{"compound": "hafnium diselenide", "space_group": "R3̄m", "method": "r²SCAN+D3(BJ)", "minimum optical phonon frequency ω_min at the Γ point (imaginary modes negative) [cm⁻¹]": 104.7}
{"compound": "ZrSnO₄", "space_group": "I4̄m2", "system": "+2.4% biaxial strain in the (001) plane, other dimensions held", "method": "PBEsol", "minimum optical phonon frequency ω_min at the Γ point (imaginary modes negative) [cm⁻¹]": 133.4}
{"compound": "B₂NAs", "space_group": "P4̄m2", "system": "at 5 GPa", "method": "PBEsol", "minimum optical phonon frequency ω_min at the Γ point (imaginary modes negative) [cm⁻¹]": 302.9}
{"compound": "AuNiSb", "space_group": "F-43m", "method": "MACE-MPA-0 (machine-learned potential)", "minimum optical phonon frequency ω_min at the Γ point (imaginary modes negative) [cm⁻¹]": 93.29}
{"compound": "Ga₃NSb₂", "space_group": "I4̄m2", "system": "on the lattice of In3NSb2", "method": "PBEsol", "minimum optical phonon frequency ω_min at the Γ point (imaginary modes negative) [cm⁻¹]": -159.0}
{"compound": "RbNaTeCl₆", "space_group": "P312", "system": "-3.6% uniaxial strain along [1-100], other dimensions held", "method": "r²SCAN", "minimum optical phonon frequency ω_min at the Γ point (imaginary modes negative) [cm⁻¹]": 14.41, "average high-frequency dielectric constant": 2.835, "zero-frequency electronic refractive index (directional average)": 1.684}
{"compound": "NbMoCu6", "space_group": "P4/mmm", "method": "MACE-MPA-0 (machine-learned potential)", "minimum optical phonon frequency ω_min at the Γ point (imaginary modes negative) [cm⁻¹]": -55.03}
{"compound": "Li₃TaS₄", "space_group": "P4̄3m", "method": "SOGGA", "minimum optical phonon frequency ω_min at the Γ point (imaginary modes negative) [cm⁻¹]": 86.81, "average high-frequency dielectric constant": 3.071, "zero-frequency electronic refractive index (directional average)": 1.752, "ne − no": 0.000}
{"compound": "YTiAl4", "space_group": "F-43m", "method": "MACE-MPA-0 (machine-learned potential)", "minimum optical phonon frequency ω_min at the Γ point (imaginary modes negative) [cm⁻¹]": 142.9}
{"compound": "Ni₃Sb", "space_group": "I4/mmm", "method": "HSE06", "minimum optical phonon frequency ω_min at the Γ point (imaginary modes negative) [cm⁻¹]": 165.5}
{"compound": "Na₂TaBiO₆", "space_group": "R3", "system": "at 4 GPa", "method": "PBEsol", "minimum optical phonon frequency ω_min at the Γ point (imaginary modes negative) [cm⁻¹]": 43.84, "average high-frequency dielectric constant": 5.683, "zero-frequency electronic refractive index (directional average)": 2.384, "ne − no": 0.035}
{"compound": "foordite tin niobate", "system": "-3.6% uniaxial strain along [100], other dimensions held", "method": "PBEsol", "minimum optical phonon frequency ω_min at the Γ point (imaginary modes negative) [cm⁻¹]": 70.56, "average high-frequency dielectric constant": 7.178, "zero-frequency electronic refractive index (directional average)": 2.679}